4H-silicon carbide, Mo_C center, 4H structure, 1×10²⁰ neutral defects per cm³, molybdenum relaxed away from the hexagonal carbon site, resembling an interstitial-vacancy complex
functional: PBEsol (partly with r²SCAN force constants) + T-matrix and Boltzmann transport
remark: the same calculation in r2SCAN missed its lab check; from a small supercell, whose images affect the defect strongly
average phonon-defect scattering rate at 2 THz due to the mass difference only: 0.92 ns⁻¹
average phonon-defect scattering rate at 3 THz due to the mass difference only: 6.8 ns⁻¹
average phonon-defect scattering rate at 4 THz due to the mass difference only: 42 ns⁻¹
average phonon-defect scattering rate at 6 THz due to the mass difference only: 300 ns⁻¹
average phonon-defect scattering rate at 8 THz due to the mass difference only: 77 ns⁻¹
average phonon-defect scattering rate at 12 THz due to the mass difference only: 77 ns⁻¹

beta-gallium oxide, Fe_Ga center, octahedral Ga site, charge +2, 3 unpaired electrons, no free-carrier scattering, 1e20 defects/cm³
functional: PBEsol (partly with r²SCAN force constants) + T-matrix and Boltzmann transport
remark: the same calculation in r2SCAN missed its lab check on dopants that give free carriers; leaves out scattering by the defect's spin or reorientation; the change in the bonds probably reaches beyond the atoms calculated; sensitive to a small gap between the defect's levels
average phonon-defect scattering rate at 1.5 THz due to the mass difference only: 0.019 ns⁻¹
average phonon-defect scattering rate at 2 THz due to the mass difference only: 0.075 ns⁻¹
average phonon-defect scattering rate at 3 THz due to the mass difference only: 0.33 ns⁻¹
average phonon-defect scattering rate at 4 THz due to the mass difference only: 2.7 ns⁻¹
average phonon-defect scattering rate at 6 THz due to the mass difference only: 3.5 ns⁻¹